Calculations on the Vac_Ge-F_i complex in Ge (germanium) (at the measured lattice, charge -2, spin 1/2, about C1 symmetry, nucleus: Ge with 4 Ge at 2.45 to 2.49 Å, 7.57 Å from the atom with the most spin) with hybrid DFT (HSE06) (remark: probably depends on the cell's size; sensitive to the k-mesh; the isotropic part lacks core polarization) yield a ⁷³Ge isotropic HF parameter a of -10.2 MHz and an anisotropic ⁷³Ge hyperfine coupling constant b (A∥ = a + 2b) of -1.83 MHz. With hybrid DFT (HSE06), we obtain for Vac_Ge in zinc-blende GeSi (space group F-43m) (an ordered alloy, charge -3, spin 1/2, about C2v symmetry, nucleus: Ge with 4 Si at 2.41 to 2.46 Å, 4.35 Å from the atom with the most spin, mean of 4 alike) (remark: a lower, rearranged state exists; the state is in doubt; the isotropic part lacks core polarization) a ⁷³Ge isotropic HF parameter a of -6.36 MHz and an anisotropic ⁷³Ge hyperfine coupling constant b (A∥ = a + 2b) of -0.80 MHz.